First-principles data

1. wurtzite (B4) ZnO with a bare (10-10) surface, F atom (bonded to 2 Zn of the surface) of the adsorbed product of the step WF5* → WF4* + F* (earlier: WF6 dissociates at its bond to F), θ = 0.75 nm⁻²: HSE06 ΔSCF on r2SCAN+rVV10 geometries (remark: not checked against measurements; the product may have lower forms) F 1s binding energy minus that of F bonded to W in gaseous WF6 -4.65 eV
2. w-ZnO:Cd with Cd at 25% of cation sites, (0001) film, ε_xx = ε_yy = -3%, single SQS cell (Zn36Cd12O48): r2SCAN+rVV10 (remark: this method missed its lab check) basal-plane high-frequency permittivity ε_∞,11, 3 ∥ c 5.07, high-frequency relative permittivity ε_∞ along c 5.28
3. reduced-density amorphous InGaZnO4 (ρ = 4.75 g cm⁻³), O atom (bonded to 1 In and 3 Zn; 3.67 Å from the defect) at an O vacancy with one H 4.1 Å away (charge +1; as H on metal; the missing O was bonded to 2 Ga and 1 Zn; the metals nearest to the vacant site are Zn at 2.0 Å, Ga at 2.5 Å, Ga at 3.3 Å, In at 3.6 Å and In at 3.7 Å): HSE06 on r2SCAN geometries (remark: such values missed their lab check; a learned potential made the glass; includes a lasting rearrangement of the glass) C_Q (e²qQ/h) of ¹⁷O -3.24 MHz
4. o-HfO2 (space group No. 29), complex of an O vacancy and Sr at the Hf position (V_O–Sr_Hf), lowest-energy structure taken separately for each charge: r2SCAN (remark: not checked against measurements) lowest principal elastic dipole moment at charge 0 (positive sign: defect expands the lattice) 9.2 eV, second-largest principal component of the elastic dipole tensor for charge state 0 (positive if the defect expands the lattice) 11.6 eV, largest principal value of the elastic dipole tensor in charge state 0 (positive for lattice expansion) 15.9 eV
5. otherwise H-covered Ge(001)-2×1, band of the bend of GeH bonded to two Ge (the higher in wavenumber of 2 such; one mode per cell) at the reacting site after the step GeH3* → GeH* + H2(g) (at the two atoms of one dimer (Ge-GeH3 and Ge-H)), 2.6 nm² cell: r2SCAN+rVV10 (remark: not checked against measurements; the product may have lower forms) out-of-plane IR intensity per cell 1.5 km/mol
6. amorphous phase of In-Ga-Zn-O with 5:1:6 cation stoichiometry, In atom (bonded to 5 O; 2.97 Å from the defect) at an O vacancy holding one H (charge -1; as H on metal; the missing O was bonded to 3 In and 1 Ga; nearest metals In at 2.2 Å, In at 2.6 Å, Ga at 2.7 Å, In at 2.8 Å and In at 3.3 Å): r2SCAN (remark: such values missed their lab check, which had only other elements; a learned potential made the glass; it may ionize in a larger cell; metals trap two of the electrons, and in HSE06 such forms are almost never as stable as charge +1) ¹¹⁵In nuclear quadrupole coupling constant (C_Q) -225 MHz, electric-field-gradient (EFG) asymmetry η 0.40
7. CdTe, complex of H at an interstitial site and H at an interstitial site (H_i–H_i), charge 0, atom: Te with 4 Cd at 2.83 to 2.86 Å, 3.3 Å from the defect: PBEsol ΔSCF on r2SCAN geometries (remark: such values missed their lab check, which had only other elements) Te 3d BE shift vs. pristine crystal -0.03 eV
8. In-Ga-O in the amorphous phase (In:Ga at. ratio 1:5), O atom (bonded to 1 In and 3 Ga; 2.92 Å from the defect) at an O vacancy holding one H (charge +1; as H on metal; the missing O was bonded to 3 Ga; nearest metals Ga at 2.0 Å, Ga at 2.1 Å, Ga at 2.2 Å, In at 3.5 Å and In at 3.7 Å): r2SCAN (remark: not checked against measurements; a learned potential made the glass; without the cell's charged background, about 0.2 eV higher per unit of positive charge; with the core hole its sign may differ) initial-state ΔBE(O 1s) vs. the O mean in the defect-free film 0.53 eV, defect-induced initial-state shift in the O 1s binding energy of the same atom 0.00 eV
9. (111)-oriented CaF2 surface, reaction Ca* + F* + H2(g) → CaH* + HF(g) at a top Ca atom (originally bonded to 7 F), cell area 1.52 nm²: HSE06-D3(BJ)//r2SCAN+rVV10 (remark: not checked against measurements) reaction energy for uptake of the ligand 2.32 eV
10. Al(CH3)2ClI* → Al(CH3)2I* + Cl* step on Al-terminated D0₂₃-ZrAl3(110): harmonic transition-state theory on r2SCAN+rVV10//rev-vdW-DF2 (remark: the same calculation in rev-vdW-DF2 missed its lab check on barriers) log10 of the rate constant of the forward reaction in s⁻¹ at 200 °C 6.3, log10 of the rate constant of the forward reaction in s⁻¹ at 300 °C 7.4, log10 of the rate constant of the forward reaction in s⁻¹ at 400 °C 8.2, 300 °C reverse rate constant per site at unit coverages, log10(k/s⁻¹) 4.7
11. wurtzite GaN with Ca on 25% of the cation sites and Nb on 12.5% of the cation sites, stress-free, one quasi-random Ga30Ca12Nb6N48 cell, single domain: HSE06 (remark: not checked against measurements) stress-form piezoelectric constant (e31) -0.66 C/m², stress-form piezoelectric constant (e15) -0.29 C/m², effective e31 of a clamped film -0.59 C/m²
12. Nd-substituted polar orthorhombic ZrO2 with Nd on 6.25% of cation sites and 1.56% of the O sites vacant to compensate it, biaxially strained (0%) (111) film, single Zr30Nd2O63 SQS, coherent polarization reversal, O-crossing path through Pbcm (cation planes traversed): r2SCAN (remark: not checked against measurements) polarisation switching barrier 136.7 meV per formula unit, ΔE between final and initial polarization states, E_final − E_initial, with dopants kept on their original sites 4.5 meV per formula unit, half of the polarisation reversal 2P_s along the c-axis 67.3 μC/cm²
13. SiH3SiH2 adsorbed on Mo(321) already carrying 7.2 Cl adatoms per square nanometre, A = 1.11 nm²: optB88-vdW//rev-vdW-DF2 (remark: the same calculation in rev-vdW-DF2 missed its lab check on clean surfaces; the layer rearranges into a higher form than its reference, and a lower one may exist; an adsorbate has partly split; an adsorbed state may be short-lived) ΔE_f [SiH4(g)/H2(g) reference] -1.29 eV, ΔΔE_ads vs. clean surface (positive = weaker binding) 1.75 eV
14. non-crystalline Nb2O5, reaction Nb-O + CH3OH → Nb-OCH3 + H-O of one molecule with one Nb-O bond, one typical site with d(Nb–O) = 2.15 Å, CN(attacked Nb) = 6 O, CN(leaving O) = 3 Nb, ∠Nb–O–Nb = 118° and 131° to this bond, evaluated in the reactant complex: r2SCAN+rVV10 (remark: a learned potential made the glass; other bonds change too) d(Nb–O) between the attacked and leaving atoms 2.17 Å, distance from the molecule-derived O to the attacked Nb site 4.35 Å, distance of the transferred hydrogen atom from the molecule's oxygen atom 1.00 Å, distance between the leaving-group oxygen and the transferring hydrogen 4.21 Å
15. β-SiC, Au at the Si position (Au_Si), 3C polytype, charge 0, spin 3/2, about Td symmetry, nucleus: Si with 4 C at 1.88 to 1.89 Å, 6.18 Å from the atom with the most spin, mean of 12 alike: r2SCAN on HSE06 geometries (remark: the isotropic part lacks core polarization) Fermi-contact hyperfine coupling a for silicon-29 -0.75 MHz, A_dip(²⁹Si) (A∥ = A_iso + 2A_dip) -0.34 MHz
16. hafnon (HfSiO4), vanadium at the Hf position, spin magnetic moments of 1 and 2 μB in charge states 0 and -1, respectively: HISS (remark: the carrier changes its orbital on the way; such barriers missed their lab check, and real ones can be far lower) hole capture barrier from Marcus theory (initial charge state -1) 0.33 eV
17. Mo2C (space group Pbcn), S trapped at a vacancy of C, S next to 6 Mo, including the vacancy's formation, S taken from S2 gas, removed C referred to the pure element: r2SCAN+rVV10 on rescaled r2SCAN geometries (remark: not checked against measurements) solution energy E_sol excluding zero-point energy 1.19 eV, solution energy E_sol with r²SCAN ZPE 1.25 eV
18. GaN, complex of Li at the Ga position and B at the Ga position (Li_Ga–B_Ga), defect charge of -2: r2SCAN (remark: such values missed their lab check, which had only other elements) average initial-state Ga 2p core-level shift (CLS, binding-energy scale) from pristine bulk for 2 atoms in the shell 2.6 Å from the defect center, lower in value of the shell's 2 environments -0.89 eV, initial-state Ga 2p core-level binding energy shift relative to the pristine crystal, averaged over 2 atoms at 2.6 Å from the defect center (higher value of 2 inequivalent site types at that distance) -0.80 eV, average initial-state Ga 2p core-level shift (CLS, binding-energy scale) from pristine bulk for 2 atoms in the shell 3.5 Å from the defect center, lower in value of the shell's 2 environments -0.95 eV, initial-state chemical shift of the gallium 2p binding energy, referenced to the perfect lattice, for the atom with the higher value of 2 distinct kinds lying 3.5 Å from the centre of the defect -0.55 eV, Ga 2p binding-energy shift from the defect-free crystal in the initial-state approximation (average of 2 atoms 4.1 Å from the defect center) -0.48 eV, Ga 2p binding-energy shift from the defect-free crystal in the initial-state approximation (average of 2 atoms 4.2 Å from the defect center) -0.93 eV
19. Si–O cleavage reaction SiF3–OTi(OH)3 + F⁻ in water (titanium silicate cluster model), 3 additional explicit H₂O, etchant at 1 mol L⁻¹, associative reaction path: PBE0-D3(BJ)/SMD//B3LYP-D4 (remark: this method missed its lab check; includes the metal's uptake of water; the metal may hold too few waters; forms with a further bridge, which can be much lower, were left out) ΔG(INT3, adduct) vs. separated reactants at 25 °C 2.5 kJ/mol, ΔG‡ of TS4 (Si–O bond scission) measured from the separated reactants at 25 °C 43.5 kJ/mol, Gibbs free energy of the product complex relative to the separated reactants at 25 °C 3.1 kJ/mol
20. migration of the P atom deeper into Rh at its (100) surface, P coverage 1.7 nm⁻², inward, lowest-energy surface site → lowest-energy site at 2.15–4.3 Å depth: r2SCAN+rVV10 + harmonic transition-state theory on rescaled rev-vdW-DF2 geometries and vibrations (remark: not checked against measurements; the saddle leads to a state with a displaced host atom) common logarithm of the first-order rate constant (s⁻¹) at 200 °C -26.2, common logarithm of the first-order rate constant (s⁻¹) at 300 °C -19.5, common logarithm of the first-order rate constant (s⁻¹) at 400 °C -14.7
21. a Si dangling bond (backed by three N) with Sb in place of the Si near the interface of Si3N4 on the polar faces of GaN, 5.1 Å into the amorphous Si3N4 from interface 2, the N face, (000-1), of GaN against Si3N4: HISS (remark: one site in one model; the same calculation in HSE06 missed its lab check) defect transition level (0/-1) above E_V of GaN 3.12 eV, defect transition level (-1/-2) above E_V of GaN 3.85 eV
22. SiH2F2 adsorbed on the Si/Ti termination of Ti5Si3(0001): RPBE//rev-vdW-DF2 (remark: the same calculation in rev-vdW-DF2 missed its lab check; the program warned about an electronic state) adsorption energy E_ads (negative = bound) -1.56 eV, ΔE_form with HF, SiH4 and H2 gases as the energy reference -3.77 eV
23. AlN(0001) with 0.75 ML F (relative to top-layer Al), top Al atom (originally bonded to 3 N and 3 F) carrying 2 OCH3 (the surface has 2 F fewer), cell area 1.33 nm²: r2SCAN+rVV10 (remark: a state may be metastable; the polar slab has an unscreened field) Bader charge of the Al atom 2.52 e, total net charge on the ligands (Bader) -1.72 e, outward shift of the Al atom -0.15 Å, shortest bond length between the Al atom and the surface 1.85 Å, remaining back-bond count of the Al atom to the surface 3
24. amorphous phase of In-Ga-Zn-O with 3:2:1 cation stoichiometry, O atom (bonded to 1 In and 2 Ga; 3.82 Å from the defect) at an O vacancy (charge 0; the missing O was bonded to 1 In and 2 Ga; nearest metals In at 1.7 Å, Ga at 1.8 Å, Ga at 2.6 Å, Ga at 3.1 Å and In at 3.8 Å): r2SCAN (remark: not checked against measurements; a learned potential made the glass; with the core hole its sign may differ) initial-state ΔBE(O 1s) vs. the O mean in the defect-free film 0.10 eV, defect-induced initial-state shift in the O 1s binding energy of the same atom 0.01 eV